Simulation summary

Q: What does PBE+D3(BJ) give for Al2SeS in P-6m2 (remark: without LO-TO splitting)?
A: The top optical phonon is 483 cm⁻¹.

Task: estimate the DFT (LDA) result for NiAs-type MnSe (-1% biaxial strain in the (0001) plane).
Answer: largest spin moment on one atom 3.869 μB, energy relative to the unstrained cell 1.264 meV/atom and mean in-plane stress, positive in tension -1.159 GPa